Simulation summary

Q: What does r2SCAN+U give for monoclinic LiSr₃MoO₆ [#15]?
A: The mean Mo spin magnetic moment including the spin polarization it induces is 1 μ_B.

Task: estimate the r²SCAN result for tetragonal UNTe [#129].
Answer: CIELAB lightness L* 72, a* -1, b* 4 and chroma (C*ab) 4

Q: What does r²SCAN give for tetragonal TiNbZn₂ [#123]?
A: The absolute value of eQV_zz/h at the niobium nucleus is 31.9 MHz, the frequency of the uppermost Nb NQR line is 5.31 MHz, the principal EFG component Vzz at the Zn site is -4.26 ×10²¹ V/m², the asymmetry parameter of the electric field gradient at Zn is 0.66, the absolute value of eQV_zz/h at the zinc nucleus is 12.6 MHz and the frequency of the uppermost Zn NQR line is 3.51 MHz.

Q: What does r²SCAN give for hexagonal Ca₂Pt₆Ge₃ [#189]?
A: The average QTAIM atomic volume of Ca is 12.8 Å^3, the average QTAIM atomic volume of Pt is 21.7 Å^3 and the average QTAIM atomic volume of Ge is 15.3 Å^3.

Task: estimate the r2SCAN+U result for tetragonal NbMo₂O₆ [#102].
Answer: average Bader charge of Nb 2.89 e, average Bader charge of Mo 2.22 e and average Bader charge of O -1.22 e

Q: What does r2SCAN+U give for monoclinic Fe₃(SO₄)₄·2H₂O [#14]?
A: The K0 is 57 GPa.

Task: estimate the r²SCAN result for hexagonal Ca₃CuGa₃Ge₂ [#189].
Answer: worst-axis ρ0λ 36.5 ×10⁻¹⁶ Ω m²

Task: estimate the r²SCAN result for tetragonal EuHBr [#129].
Answer: stiffness coefficient c11 76.7 GPa, stiffness coefficient c12 24.4 GPa, stiffness coefficient c13 28.4 GPa, stiffness coefficient c33 39.6 GPa, stiffness coefficient c44 30.1 GPa and stiffness coefficient c66 32.9 GPa

Q: What does r²SCAN give for HfTiIrCu [F-43m]?
A: The ħω_p is 3.92 eV, the rms Fermi velocity ⟨v_F²⟩^(1/2) is 3.24 ×10⁵ m/s, the λ × ρ0 is 11.5 ×10⁻¹⁶ Ω m² and the current spin polarization is -6 %.

Task: estimate the HSE result for orthorhombic Eu₂CrO₃ [#71].
Answer: largest unsigned sphere-projected magnetic moment among europium sites 6.66 μ_B and largest unsigned sphere-projected magnetic moment among chromium sites 2.73 μ_B

Task: estimate the r²SCAN result for rhombohedral Na₃Sc₃PuS₈ [#166].
Answer: magnetic moment 0.27 μ_B/atom

Task: estimate the r²SCAN result for monoclinic FeNi₇Pd₂ [#10].
Answer: worst-axis ρ0λ 14.2 ×10⁻¹⁶ Ω m² and current spin polarization 63 %